Calculated properties

[HSE06] AgMg2AlSe4 (I-42m): calculated band gap = 2.92 eV
[HSE06] SnO (Cmcm): calculated band gap = 1.76 eV; vs measured: SnO (P4/nmm): band gap 0.7 eV (indirect, optical absorption)
[HSE06] La3Ga5O12 (Ia-3d): calculated band gap = 4.77 eV
[HSE06] Hg3CdTe4 (P-43m) (remark: without spin-orbit coupling): calculated band gap = 0.33 eV